trigonal PtCuAl (P3m1) by EAM (force field) (remark: doubtful: it relaxed to a cell whose proportions differ from the given one's by over 8%) => isotropic shear modulus μ (Hill approximation) 45.95 GPa, Young's modulus E in the Hill approximation 124.9 GPa, elastic stiffness constant C$_{11}$ 236.1 GPa, elastic stiffness constant C$_{12}$ 129.9 GPa, elastic stiffness constant C$_{13}$ 96.81 GPa, elastic stiffness constant C$_{33}$ 214.8 GPa
cubic SiGe$_3$C$_4$ (P$\bar{4}$3m), +2% axial strain in the [001] direction by AM05 => conduction-band effective mass 0.39 m₀
monoclinic Ga$_3$AsP$_2$O$_{12}$ (C2), under biaxial strain of +1.6% in the (100) plane by r2SCAN meta-GGA => lowest optical-branch frequency at the BZ center (negative for an imaginary mode) 47.66 1/cm, mean electronic dielectric constant ε$_∞$ 2.679, long-wavelength index of refraction (isotropic average) 1.637
TaZrSi2 (R-3m) by MACE-MPA-0 (machine-learned potential) => formation energy per atom -0.44 eV/atom
trigonal MoReSe$_3$Te (P3m1), at 3 GPa by rev-vdW-DF2 => a-axis lattice constant 3.353 angstrom, unit-cell parameter c 12.60 angstrom, mass per unit volume 8.752 g/cc, mean nearest-neighbor separation 2.557 angstrom, smallest first-neighbour distance of selenium 2.521 angstrom, maximum first-shell bond length around selenium 2.534 angstrom
rhombohedral BiSbSTe$_2$ (R3m) by DFT-LDA (remark: doubtful: the gap is so narrow that the bands may be inverted) => conduction-band effective mass 0.13 m₀
monoclinic HfTiNb$_2$N$_4$ (P2/m), -0.5% axial strain in the [001] direction by PET-OMat-S (machine-learned potential) => strain energy 0.201 meV/atom, uniaxial tensile stress (negative in compression) -1.163 GPa
trigonal GePtS$_2$Se$_2$ (P3m1) by r²SCAN+rVV10 => computed bandgap energy 0.00 eV
cubic MgZrRuIn (F$\bar{4}$3m) by DFT (PBEsol) => density of states within about 0.2 eV of the Fermi energy 0.692 states/eV per atom, average v$_F$ 3.846 10⁵ m/s
tetragonal Zr$_2$GeSiO$_8$ (P$\bar{4}$m2), ε$_{biax}$ = +3% in the (100) plane, all other strains zero by DFT (PBEsol) => mean nearest-neighbor separation 1.761 angstrom, smallest first-neighbour distance of germanium 1.773 angstrom, maximum first-shell bond length around germanium 1.775 angstrom
InAl2GaS6 (R3), +3.6% biaxial strain in the (11-20) plane by HSE06@PBE => computed bandgap energy 2.33 eV
Sn$_2$SSe, nanosheet by AM05 (remark: doubtful) => electron affinity (EA) 3.25 eV
Cd2SeTe (P-4m2) by DFT (PBEsol) => volume 31.1 Å³/atom
hexagonal WMoRu$_6$ (P$\bar{6}$m2) by DFT (PBEsol) => volume 13.8 Å³/atom
cubic MgHgBi (F$\bar{4}$3m) by DFT (PBEsol) => volume 27.8 Å³/atom
cubic SrZrO$_3$ (Pm$\bar{3}$m), at 2.5 GPa by PBE0@PBE => computed bandgap energy 5.91 eV